DFT results

Ti2AlC in R3m | HISS | average DOS within approximately ±0.2 eV of the Fermi level 0.246 states/eV per atom | avg. Fermi velocity v$_F$ 5.682 10⁵ m/s
monoclinic BiInS$_2$ in P2$_1$/m, No. 11 | r2SCAN+SOC | average DOS within approximately ±0.2 eV of the Fermi level 0.172 states/eV per atom
CaMnNiP2(100) slab in I-4m2, film thickness 3.8 Å | PBEsol+SOC | average DOS within approximately ±0.2 eV of the Fermi level 0.557 states/eV per atom | largest single-site spin moment (m$_{max}$) 2.894 μB | maximum absolute local orbital moment 0.012 μB
tetragonal Al$_3$IrLa(100) surface in I4mm, No. 107, 10.7 Å film | r2SCAN+D3(BJ) | average DOS within approximately ±0.2 eV of the Fermi level 0.674 states/eV per atom